Task: estimate the HSE03 result for MnP-type PdSi (Pnma) (remark: without LO-TO splitting).
Answer: ω_max(Γ) 388 1/cm